{"compound": "HfN5Ti2Zr2(001) surface", "space_group": "Immm", "system": "thickness t = 15.6 Å", "method": "PET-OMat-S (machine-learned potential)", "surface energy per unit area [J/m2]": 2.21}